First-principles data

Compound; Space group; Case; Theory; Result
Cd₂B₂O₅ (cadmium pyroborate); P-1; (10-1) face; r²SCAN; surface energy 0.6 J/m²
Zn₈Sc₁₅SbO₃₂; R-3m; -; HSE; formation energy -2.9 eV per atom
Mg₁₄FeSnSi₈O₃₂; P-1; -; r2SCANh; "theoretical band gap with spin-orbit coupling 2.92 eV; density 3.51 g/cm³; energy above competing phases 55 meV/atom"
HoRh₆Sb₄; P-6m2; -; r²SCAN; mean energy of a set of vacancies 0.84 eV